Calculated properties

Q: What does HSE give for a (100) film of CaPd2Sn (about 8 Å thick (on the ordered crystal's own axes), with Al for the outermost Sn)?
A: The work function is 2.81 eV.

Task: estimate the HSE result for a neutral S-on-Hg antisite in HgS (P42/mnm) (32-atom cell, Hg-rich) (remark: doubtful: it includes the strain energy of another functional's geometry).
Answer: defect formation energy 2.94 eV

Task: estimate the mBEEF result for a (1 1 0)-oriented surface of Cr4V5 (I4/mmm, #139) (12.3 Å film).
Answer: work function 4.83 eV

Task: estimate the N12 result for Sn-site Fe (FeSn) in beta-SnTe (1 in 16).
Answer: net spin moment of the cell 4 μB and largest spin moment on one atom 2.963 μB

Q: What does r²SCAN give for a (1 1 1)-oriented surface of TaH2 (Fm-3m, #225) (20.8 Å film)?
A: The surface energy is 1.04 J/m2.

Q: What does PET-OMAD-S+D3(BJ) (machine-learned potential) give for AlGa2As3 (C2, #5)?
A: The lowest optical phonon at the zone centre (negative if imaginary) is 66.71 cm⁻¹.

Q: What does r²SCAN+rVV10 give for Sb substituting for Ge in orthorhombic CuGeO3 (Pmma) (12.5% Sb) (remark: not the ground state)?
A: The net spin moment of the cell is 7.001 μB and the largest spin moment on one atom is 0.707 μB.

Q: What does r²SCAN give for a (10-10)-oriented surface of SnNi (P6/mmm, #191) (10.6 Å film)?
A: The work function is 4.51 eV.

Task: estimate the GGA-PBEsol result for a neutral H interstitial (H_i) in Ir4MgSr2Ge3 (P-4m2, #115) (30-atom cell, from the pure elements).
Answer: defect formation energy -0.10 eV

Task: estimate the r²SCAN result for VTl2F6 (Fm-3m, #225).
Answer: lattice constant a 8.485 Å, density 6.237 g/cm³, mean distance to the nearest neighbour 2.111 Å and mean distance from F to its nearest neighbour 1.853 Å

Task: estimate the GGA-PBEsol result for a neutral native Eu interstitial (Eu_i) in matlockite-type EuOCl (24-atom cell).
Answer: largest shift of a host atom 0.561 Å

Task: estimate the GGA-PBEsol result for ZrCoCu2 (I4/mmm).
Answer: lowest optical phonon at the zone centre (negative if imaginary) 144.4 cm⁻¹

Task: estimate the rVV10 result for U2Ir2In (P4/mbm) (remark: doubtful).
Answer: volume 21.7 Å³/atom

Task: estimate the HSE result for a neutral Mg-on-Ga antisite (site 2 of 2) in Mg3Ga2GeO8 (Cm) (28-atom cell).
Answer: theoretical widest gap near the Fermi level 2.252 eV, theoretical gap between filled and empty levels 2.252 eV, net spin moment of the cell 1 μB and largest spin moment on one atom 0.534 μB

Q: What does MS-PBEl give for Sb-site Bi (BiSb) (8-fold site) in RbSb (P2_1/c, #14) (1 in 16) (remark: doubtful: it includes the strain energy of another functional's geometry)?
A: The substitution energy is 0.20 eV.

Task: estimate the HISS result for the (001) surface of Mg5ZnGa6 (Immm) (12.7 Å film) (remark: doubtful).
Answer: density of states within about 0.2 eV of the Fermi level 0.288 states/eV per atom

Q: What does r²SCAN+SOC give for a (0 1 0)-oriented surface of MoW2Nb2Ta (Cmmm, #65) (11.4 Å film) (remark: doubtful: it includes the strain energy of another functional's geometry)?
A: The surface energy is 2.80 J/m2.

Q: What does HSE give for the (101) surface of Y5Sc4Rh4 (I4/m) (11.8 Å film)?
A: The work function is 3.06 eV.

Task: estimate the rVV10 result for Hf3ZrTiSe10 (Cm).
Answer: energy of formation -1.24 eV/atom

Task: estimate the HSE result for neutral antisite Al on the In sublattice (AlIn) (site 1 of 3) in AlGa3In3Sb7 (P1, #1) (28-atom cell, from the pure elements).
Answer: defect formation energy -0.11 eV

Q: What does EAM (force field) give for Pd7Fe2 (Fmmm, #69)?
A: The bulk modulus is 194 GPa.

Q: What does r²SCAN+SOC give for RhSrBaGe (R3m, #160)?
A: The density of states within about 0.4 eV of the Fermi level is 0.892 states/eV per atom.

Q: What does HSE03 give for GaNa2BO4 (I-4, #82)?
A: The volume is 10.7 Å³/atom.

Task: estimate the SevenNet-l3i5 (machine-learned potential) result for a neutral native F interstitial (F_i) in RhAgF4 (P2_1/c, #14) (24-atom cell, from the pure elements).
Answer: defect formation energy -0.41 eV

Task: estimate the vdW-DF3-opt2 result for Zn6Sc4SiGe (Fmm2, #42).
Answer: volume 16.6 Å³/atom

Task: estimate the r²SCAN result for a neutral S vacancy (VS) in MgB2S4 (I4/m, #87) (56-atom cell, from the pure elements).
Answer: defect formation energy 3.68 eV

Q: What does HSE give for a (10-10)-oriented surface of Al5NiSc3 (P-62m, #189) (17.3 Å film)?
A: The theoretical band gap is 0.00 eV.

Q: What does GGA-PBEsol give for Al2NiPtTi2 (P-6m2, #187)?
A: The density of states within about 0.4 eV of the Fermi level is 0.775 states/eV per atom.

Task: estimate the BLYP+D3 result for Al-site Si (SiAl) in AlGa2PAs2 (C2, #5) (1 in 6) (remark: doubtful: it includes the strain energy of another functional's geometry).
Answer: substitution energy 2.10 eV

Q: What does DFT-LDA give for Cu substituting for Cd in Cd3Zn4Se7 (R3) (1 in 6) (remark: doubtful: the moment doesn't fit the electron count, so bands are partly filled on this k-mesh)?
A: The net spin moment of the cell is 0.734 μB and the largest spin moment on one atom is 0.192 μB.

Q: What does r²SCAN give for a neutral Al vacancy (VAl) (next to 4 N) in Al3N2P (I-4m2, #119) (54-atom cell)?
A: The mean outward shift of the defect site's first shell of neighbours is 0.216 Å and the largest shift of a host atom is 0.234 Å.

Task: estimate the r²SCAN result for Ag-site In (InAg) (7-fold site) in Ag8LaTe6 (R-3, #148) (1 in 16).
Answer: density of states within about 0.4 eV of the Fermi level 0.143 states/eV per atom